1. ZrMoN2 (P3m1, #156), neutral Mo vacancy (V_Mo), under -0.5% of biaxial strain in the (0001) plane (on the ordered crystal's own axes), 36-atom cell: GGA-PBEsol density of states within about 0.4 eV of the Fermi level 0.461 states/eV per atom
2. Ta4C3 (R3m, #160): GGA-PBEsol density of states within about 0.4 eV of the Fermi level 0.305 states/eV per atom
3. Pt3TeSe5 (P3m1), P substituting for Se (site 3 of 5), 20% P: PBE+D3(BJ) (remark: doubtful: the average over energy may be far from the value at the Fermi level itself, and can even change the other way) density of states within about 0.4 eV of the Fermi level 0.319 states/eV per atom
4. Mn2FeCo3Ni6 (Pmm2, #25), Li substitutional on Ni (Li_Ni) (site 5 of 6), 16.7% Li: GGA-PBEsol density of states within about 0.4 eV of the Fermi level 1.113 states/eV per atom, spin polarisation near the Fermi level -24.85 %, net spin moment of the cell 16.24 μB, largest spin moment on one atom 3.163 μB
5. CuGaAl4O8 (F-43m, #216), neutral Li interstitial (Li_i), 28-atom cell: GGA-PBE density of states within about 0.4 eV of the Fermi level 0.067 states/eV per atom
6. breithauptite (nickel monoantimonide): GGA-PBEsol density of states within about 0.4 eV of the Fermi level 0.623 states/eV per atom
7. WMoTe4, sheet: optB88-vdW density of states within about 0.4 eV of the Fermi level 0.241 states/eV per atom
8. Fe4AsP (P4mm, #99), Zn substitutional on As (Zn_As), 12.5% Zn: GGA-PBE (remark: not the ground state) density of states within about 0.4 eV of the Fermi level 0.979 states/eV per atom, spin polarisation near the Fermi level -58.52 %, net spin moment of the cell 50.22 μB, largest spin moment on one atom 2.393 μB
9. AgAl (P2/m, #10): GGA-PBEsol (remark: doubtful) density of states within about 0.4 eV of the Fermi level 0.287 states/eV per atom
10. SrAu5 (P6/mmm, #191), neutral Au vacancy (V_Au) (6-fold site), 36-atom cell: r²SCAN density of states within about 0.4 eV of the Fermi level 0.331 states/eV per atom
11. CoCuAl (F-43m, #216), Zn substitutional on Al (Zn_Al), 12.5% Zn: DFT-LDA (remark: doubtful: the cells may differ in a second way, such as a distortion that only some of them made, so their differences needn't come from the stated change) density of states within about 0.4 eV of the Fermi level 1.219 states/eV per atom, spin polarisation near the Fermi level -6.86 %, net spin moment of the cell 0.713 μB, largest spin moment on one atom 0.717 μB
12. WTiRu2O8 (Cmm2, #35), F substitutional on O (F_O) (site 1 of 4), 6.25% F: GGA-PBE (remark: doubtful: the average over energy may be far from the value at the Fermi level itself, and can even change the other way) density of states within about 0.4 eV of the Fermi level 0.367 states/eV per atom
13. PtSeTe (P3m1, #156): rev-vdW-DF2 density of states within about 0.4 eV of the Fermi level 0.321 states/eV per atom
14. LuSc7Te (P-6, #174): GGA-PBE density of states within about 0.4 eV of the Fermi level 1.185 states/eV per atom, highest zone-centre vibration of the computed cell 235.3 cm⁻¹, energy of mixing from Lu8Te and Sc8Te in the P-62m structure 10.65 meV/atom
15. Si3CGe2 (P3m1), Sb substituting for Ge (site 1 of 2), 1 in 8: GGA-PBEsol density of states within about 0.4 eV of the Fermi level 0.173 states/eV per atom
16. GdS (Fm-3m), neutral S interstitial, 32-atom cell: r²SCAN (remark: not the ground state) density of states within about 0.4 eV of the Fermi level 0.490 states/eV per atom, spin polarisation near the Fermi level -11.79 %, largest spin moment on one atom 6.960 μB
17. MoAl5 (P6_322, #182): DFT-LDA density of states within about 0.4 eV of the Fermi level 0.199 states/eV per atom
18. TaNb3Se8, two-dimensional crystal: GGA-PBEsol density of states within about 0.4 eV of the Fermi level 0.673 states/eV per atom
19. nisbite (nickel diantimonide), neutral Ni vacancy (V_Ni), 24-atom cell: AM05 density of states within about 0.4 eV of the Fermi level 0.466 states/eV per atom
20. Li2MgPb (Fm-3m): PBEsol+D3(BJ) (remark: doubtful) density of states within about 0.4 eV of the Fermi level 0.224 states/eV per atom
21. HfZrC2 (R-3m, #166): WC (remark: doubtful) density of states within about 0.4 eV of the Fermi level 0.144 states/eV per atom
22. Hg2Ga2Se3Te (P3m1, #156): revPBE+D3(BJ) density of states within about 0.4 eV of the Fermi level 0.432 states/eV per atom
23. Pt6Ge2Si (P31m, #157), neutral antisite Pt on the Ge sublattice (Pt_Ge), 27-atom cell: vdW-DF-cx density of states within about 0.4 eV of the Fermi level 0.393 states/eV per atom
24. Zr2Ti2CN3 (R3m, #160), neutral N vacancy (V_N) (next to 6 Ti), 32-atom cell: r²SCAN density of states within about 0.4 eV of the Fermi level 0.329 states/eV per atom
25. NbRuCuAl (Pmmm, #47), neutral Cu vacancy (V_Cu), 32-atom cell: r²SCAN density of states within about 0.4 eV of the Fermi level 0.514 states/eV per atom
26. Pt2Al3 (P-3m1): TPSS density of states within about 0.4 eV of the Fermi level 0.191 states/eV per atom
27. Pt2Li3AgH4 (C2, #5): SCAN density of states within about 0.4 eV of the Fermi level 0.115 states/eV per atom
28. niobium disilicide (P3_212, #153), neutral antisite Si on the Nb sublattice (Si_Nb), 27-atom cell: GGA-PBEsol density of states within about 0.4 eV of the Fermi level 0.327 states/eV per atom
29. MgHf2N3I (P4/mmm, #123), Bi substitutional on Mg (Bi_Mg), 1 in 4: GGA-PBE density of states within about 0.4 eV of the Fermi level 0.255 states/eV per atom
30. Zr4CN3 (P4/mmm, #123), neutral Zr vacancy (V_Zr) (site 3 of 3), under +2.4% of biaxial strain in the (001) plane, 32-atom cell: r²SCAN density of states within about 0.4 eV of the Fermi level 0.254 states/eV per atom
31. SnGe3 (P63mc), neutral Ge vacancy (next to 3 Ge and 1 Sn), 32-atom cell: PBEsol+D3(BJ) density of states within about 0.4 eV of the Fermi level 0.228 states/eV per atom
32. Fe3CoB4 (Amm2, #38): r²SCAN density of states within about 0.4 eV of the Fermi level 0.625 states/eV per atom, spin polarisation near the Fermi level -37.65 %, largest spin moment on one atom 1.797 μB